Calculated properties

We ran r2SCAN+rVV10 on a neutral S atom on Si's site in H-terminated Si(001)-(2×1) under +1.5% biaxial strain (cell cross-section 2.44 nm² parallel to the surface) (remark: includes a rearrangement of the surface) and found that its avg. S-host bond length (top atomic layer) is 2.34 angstrom, its average sulfur–host bond length (sulfur in the second atomic layer) is 2.29 angstrom, its average S–host bond length, third atomic layer, between dimer rows is 2.35 angstrom and its mean nearest-neighbour S–host distance in the third atomic layer, below a dimer row is 2.29 angstrom.

We ran r2SCAN+rVV10 on a neutral S atom on As's site in clean GaAs(001)-β2(2×4) (2.55 nm² cell) (remark: the reference has a trapped carrier, so it depends on that one's depth) and found that its avg. S-host bond length (top atomic layer) is 2.39 angstrom, its mean length of the S atom's bonds to the host (in the third atomic layer (a fourfold site)) is 2.44 Å, its mean S–host nearest-neighbor distance in the fifth atomic layer is 2.45 angstrom and its mean length of the S atom's bonds to the host (in the seventh atomic layer) is 2.46 Å.